{"compound": "N on O's site with added H near the interface of amorphous Al2O3 on amorphous InGaZn4O7", "system": "2.2 Å into the amorphous InGaZn4O7 from interface 1", "method": "HSE06", "remark": "one site in one model; includes a wider rearrangement of the stack; the passivant doesn't stay bonded at the defect; its depth differs with its charge; not checked against measurements", "Eb (positive if bound) vs. interstitial H 6.9 Å into amorphous InGaZn4O7, EF at mid-gap of amorphous InGaZn4O7 [eV]": -0.43}